Crystal & Symmetry & Case & Functional & Result \\
\hline
Yb4Mg2Sb2S3 & P-3m1 & (01-14) surface & r²SCAN+rVV10 & surface energy 0.7 J/m2 \\
CaLaAlGeN4 & I-4 & - & HSE & net magnetic moment 0.0 μB/atom \\
Ni11Ir24Sb & Pmmm & - & r²SCAN & density 18.65 g/cm³; energy above competing phases 72 meV/atom; cohesive energy 6.20 eV/atom; states at Fermi level 1.05 per eV per atom \\
monoclinic CoGaAl$_2$O$_6$ & Pc & (1 0 $\bar{1}$) slab, without spin polarization & r²SCAN & surface energy 1.8 J/m2 \\
Zr5Ge4 & Pnma & - & r²SCAN & density 7.11 g/cm³; energy above competing phases -35 meV/atom; cohesive energy 5.81 eV/atom; states at Fermi level 0.40 per eV per atom \\
SnSi9 & I-4 & - & r²SCAN+rVV10 & density 2.91 g/cm³; energy above competing phases 42 meV/atom; cohesive energy 4.64 eV/atom \\
hexagonal HoIrSn & P$\bar{6}$2m & - & r²SCAN & volume 21 Å³/atom \\
monoclinic Na$_3$Ni$_2$TaO$_6$ & C2/m & (1 3 1) slab, against: Si & band alignment (HSE06, as a correction to r²SCAN+U+rVV10) & barrier for electrons from silicon by HSE06 at the most stable face 3.58 eV; barrier for holes from silicon by HSE06 at the most stable face 0.15 eV; limiting barrier from silicon by HSE06 0.15 eV \\
tetragonal Ca$_5$Ag$_2$Bi & I4/mcm & - & r²SCAN & formation energy -0.5 eV/atom \\
SiTe4O4F20 & I-4 & - & DD-r²SCANH with spin-orbit coupling & excess of the least direct gap over the band gap by DD-r2SCANH 0.00 eV \\
orthorhombic Ca$_2$Cu$_2$Al & Immm & - & r²SCAN & density 3.70 g/cm³; energy above competing phases 0 meV/atom; cohesive energy 3.34 eV/atom; states at Fermi level 0.41 per eV per atom \\
cubic ZrCu$_4$Cd & F$\bar{4}$3m & (2 1 1) slab & r²SCAN & surface energy 1.8 J/m2 \\
hexagonal HgZr$_3$N$_2$ & P6$_3$/mmc & - & r²SCAN & volume 16 Å³/atom \\
cubic Sc$_9$Hf$_8$Co$_{15}$ & Fm$\bar{3}$m & V$_{Sc}^{0}$, Sc-rich & r²SCAN & formation energy -0.1 eV \\
orthorhombic Zn(OH)F & Pnma & (1 1 1) slab & r²SCAN & surface energy 0.6 J/m2 \\
hexagonal Th$_3$IrIn$_5$ & P$\bar{6}$2m & - & r²SCAN & net magnetic moment 0.0 μB/atom \\